| Formula | Symmetry | Case | Theory | Remark | Result |
|---|---|---|---|---|---|
| monoclinic hafnium dioxide | - | Ta(Hf)–Ba(Hf), μ_tot(q = 0) = 1 μB, μ_tot(q = -1) = 0 μB, q = -1 in a metastable atomic configuration | r²SCAN | one charge is never the lowest (negative U); such energies were too low in their lab check | vertical emission energy if radiative (electron capture at charge 0) 2.39 eV |
| α-gallium(III) nitride | - | N(i)–H(i), total magnetic moment 0 μB for q = +2 and 1 μB for q = +1 | r²SCAN | a lower electronic state was found; the pair isn't bound at some charges; one charge would lose its carrier to a band; such energies were too low in their lab check | vertical emission energy if radiative (electron capture at charge +2) 1.98 eV; vertical photoionization energy (hole release from charge +2) 0.39 eV |
| hafnium zirconate (HfZrO4) | Pc, No. 7 | H(i)–Mg(Hf), μ_tot(q = 0) = 1 μB, μ_tot(q = -1) = 0 μB, q = 0 in a metastable atomic configuration | r²SCAN | one charge is never the lowest (negative U); such energies were too low in their lab check | vertical emission energy if radiative (electron capture at charge 0) 2.90 eV |
| wurtzite aluminium nitride | P6_3mc, No. 186 | v(N)–B(Al), total magnetic moment 1 μB for q = +2 and 0 μB for q = +1 | r²SCAN | such energies were too low in their lab check | vertical emission energy if radiative (electron capture at charge +2) 2.84 eV; vertical photoionization energy (hole release from charge +2) 2.06 eV |
| β-trisilicon tetranitride | P6_3/m, No. 176 | O(i)–Hf(Si), μ_tot(q = -1) = 1 μB, μ_tot(q = -2) = 0 μB, q = -2 in a metastable atomic configuration | HISS | one charge is never the lowest (negative U); such values missed their lab check | vertical emission energy if radiative (electron capture at charge -1) 2.18 eV; vertical photoionization energy (electron release from charge -2) 5.19 eV; vertical emission energy if radiative (hole capture at charge -2) 1.43 eV; vertical photoionization energy (hole release from charge -1) 4.44 eV |
| alpha-quartz SiO2 | P3221 | Al on Si's site next to interstitial F, net spin 0 μB at charge 0 and 1 μB at charge -1 | r²SCAN | the same atoms are lower as another defect; a lower electronic state was found; such energies were too low in their lab check | vertical emission energy if radiative (electron capture at charge 0) 0.96 eV; vertical photoionization energy (hole release from charge 0) 5.64 eV |
| monoclinic zirconium oxide | P2_1/c, No. 14 | Au(Zr), total magnetic moment 0 μB for q = +1 and 1 μB for q = 0 | HISS | one charge is never the lowest (negative U); such values missed their lab check | vertical emission energy if radiative (electron capture at charge +1) 1.08 eV |
| hafnon (hafnium orthosilicate) | - | vanadium atom occupying a Hf lattice site, total magnetic moment 1 μB for q = 0 and 2 μB for q = -1 | r²SCAN | such energies were too low in their lab check | vertical emission energy if radiative (electron capture at charge 0) 2.62 eV; vertical photoionization energy (electron release from charge -1) 4.86 eV; vertical emission energy if radiative (hole capture at charge -1) 1.13 eV; vertical photoionization energy (hole release from charge 0) 3.37 eV |
| bixbyite indium sesquioxide | - | v(In)–Mo(In), on In bonded to 6 O at 2.19 Å on average and In bonded to 6 O at 2.19 Å on average, magnetization 1 μB per cell at charge +3 and 0 μB per cell at charge +2 | HISS | one charge is never the lowest (negative U); a lower electronic state was found; the host also self-traps holes; such values missed their lab check | vertical emission energy if radiative (hole capture at charge +2) 0.31 eV; vertical photoionization energy (hole release from charge +3) 3.51 eV |
| diamond cubic Si | Fd-3m | Ga on Si's site next to interstitial Cr, net spin 4 μB at charge +1 and 5 μB at charge 0 | r²SCAN | such energies were too low in their lab check | vertical emission energy if radiative (electron capture at charge +1) 0.61 eV; vertical photoionization energy (electron release from charge 0) 0.71 eV; vertical emission energy if radiative (hole capture at charge 0) 0.06 eV; vertical photoionization energy (hole release from charge +1) 0.17 eV |
| wurtzite zinc(II) oxide | P6_3mc, No. 186 | O(i), total magnetic moment 1 μB for q = +1 and 0 μB for q = 0 | HSE06 | such energies were too low in their lab check | vertical emission energy if radiative (electron capture at charge +1) 0.58 eV; vertical photoionization energy (hole release from charge +1) 1.96 eV |
| zinc blende gallium(III) arsenide | - | Cu(Ga), total magnetic moment 1 μB for q = -1 and 0 μB for q = -2 | HSE06 | such energies were too low in their lab check | vertical emission energy if radiative (electron capture at charge -1) 0.73 eV; vertical photoionization energy (electron release from charge -2) 0.92 eV; vertical emission energy if radiative (hole capture at charge -2) 0.43 eV; vertical photoionization energy (hole release from charge -1) 0.62 eV |
| cubic Sc2O3 | Ia-3 | vacancy of Sc, on the Sc site with 6 O neighbours at a mean 2.12 Å, net spin 1 μB at charge +2 and 0 μB at charge +1 | DD-r2SCAN | the same atoms are lower as another defect; the spin is unsure; may be a broken-symmetry spin state; such values missed their lab check | vertical emission energy if radiative (electron capture at charge +2) 4.06 eV; vertical photoionization energy (electron release from charge +1) 6.68 eV; vertical photoionization energy (hole release from charge +2) 2.65 eV |
| rock salt magnesia | - | Rh(Mg), total magnetic moment 1 μB for q = +2 and 0 μB for q = +1 | HSE06 | such energies were too low in their lab check | vertical emission energy if radiative (electron capture at charge +2) 4.81 eV; vertical photoionization energy (hole release from charge +2) 1.73 eV |
| zinc blende carborundum | - | N(i), total magnetic moment 1 μB for q = +2 and 0 μB for q = +1 | HISS | the spin is unsure; such values missed their lab check | vertical emission energy if radiative (electron capture at charge +2) 1.57 eV; vertical photoionization energy (electron release from charge +1) 2.75 eV; vertical photoionization energy (hole release from charge +2) 1.19 eV |
| monoclinic gallia | - | Ir(Ga), Ga sublattice position coordinated by 6 O atoms, mean separation 2.00 Å, total spin magnetization 2 μB (charge state +2), 1 μB (charge state +1) | HSE06 | such energies were too low in their lab check | vertical emission energy if radiative (electron capture at charge +2) 2.37 eV; vertical photoionization energy (electron release from charge +1) 3.90 eV |
| alpha-aluminium oxide | R-3c, No. 167 | v(O)–La(Al), total magnetic moment 1 μB for q = +1 and 0 μB for q = 0 | HSE06 | such energies were too low in their lab check | vertical emission energy if radiative (electron capture at charge +1) 2.02 eV; vertical photoionization energy (electron release from charge 0) 4.86 eV; vertical emission energy if radiative (hole capture at charge 0) 3.25 eV; vertical photoionization energy (hole release from charge +1) 6.09 eV |
| cubic Y2O3 | Ia-3 | Cu on Y's site, on the Y site with 6 O neighbours at a mean 2.28 Å, net spin 2 μB at charge 0 and 1 μB at charge -1, in a metastable form at charge -1 | HISS | such values missed their lab check | vertical emission energy if radiative (electron capture at charge 0) 3.32 eV; vertical photoionization energy (electron release from charge -1) 5.83 eV |
| rutile TiO2 | P42/mnm | Mn on Ti's site, net spin 3 μB at charge 0 and 4 μB at charge -1 | HISS | depends on the cell's size; such values missed their lab check | vertical emission energy if radiative (electron capture at charge 0) 1.11 eV; vertical photoionization energy (electron release from charge -1) 3.64 eV |
| hexagonal lanthanum(III) oxide | P-3m1, No. 164 | Ti(La), total magnetic moment 0 μB for q = -1 and 1 μB for q = -2 | HISS | the spin is unsure; a lower electronic state was found; the host also self-traps holes; such values missed their lab check | vertical emission energy if radiative (hole capture at charge -2) 4.30 eV |
| carbon (C) | Fd-3m, No. 227 | v(C)–v(C), total magnetic moment 1 μB for q = -1 and 0 μB for q = -2 | HSE06 | the spin is unsure; may be a broken-symmetry spin state; such energies were too low in their lab check | vertical emission energy if radiative (electron capture at charge -1) 2.14 eV; vertical photoionization energy (electron release from charge -2) 2.30 eV; vertical emission energy if radiative (hole capture at charge -2) 2.99 eV; vertical photoionization energy (hole release from charge -1) 3.16 eV |
| zinc blende ZnS | - | S(Zn), total magnetic moment 0 μB for q = +2 and 1 μB for q = +1 | HISS | the spin is unsure; a lower electronic state was found; such values missed their lab check | vertical emission energy if radiative (electron capture at charge +2) 1.87 eV; vertical photoionization energy (hole release from charge +2) 2.05 eV |
| germanium-I | - | O(i)–N(Ge), total magnetic moment 0 μB for q = +1 and 1 μB for q = 0 | DD-r2SCAN | such values missed their lab check | vertical emission energy if radiative (electron capture at charge +1) 0.38 eV; vertical photoionization energy (hole release from charge +1) 0.33 eV |
| zinc blende SiGe | F-43m, No. 216 | v(Ge)–P(Ge), alloy with ordered site occupancy, spin-only moment 1 μ_B at charge state 0, 0 μ_B at charge state -1 | r²SCAN | the same atoms are lower as another defect; it has rearranged away from the named sites; a lower electronic state was found; such energies were too low in their lab check | vertical emission energy if radiative (electron capture at charge 0) 0.27 eV; vertical photoionization energy (hole release from charge 0) 0.50 eV |
| cubic boron monoarsenide | - | Ni(B), total magnetic moment 3 μB for q = 0 and 2 μB for q = -1 | HSE06 | such energies were too low in their lab check | vertical emission energy if radiative (electron capture at charge 0) 1.08 eV; vertical photoionization energy (electron release from charge -1) 1.41 eV; vertical emission energy if radiative (hole capture at charge -1) 0.41 eV; vertical photoionization energy (hole release from charge 0) 0.74 eV |
| rutile germanium oxide | - | Cd(Ge), total magnetic moment 2 μB for q = 0 and 1 μB for q = -1 | r²SCAN | such energies were too low in their lab check | vertical emission energy if radiative (electron capture at charge 0) 1.69 eV; vertical photoionization energy (hole release from charge 0) 0.82 eV |
| cassiterite (stannic oxide) | - | O(i), total magnetic moment 1 μB for q = +1 and 0 μB for q = 0 | HISS | such values missed their lab check | vertical emission energy if radiative (electron capture at charge +1) 0.65 eV; vertical photoionization energy (hole release from charge +1) 3.40 eV |
| zinc blende ZnSe | F-43m, No. 216 | As(Se), total magnetic moment 1 μB for q = 0 and 0 μB for q = -1 | HSE06 | such energies were too low in their lab check | vertical emission energy if radiative (electron capture at charge 0) 1.39 eV; vertical photoionization energy (electron release from charge -1) 2.14 eV; vertical emission energy if radiative (hole capture at charge -1) 0.28 eV; vertical photoionization energy (hole release from charge 0) 1.03 eV |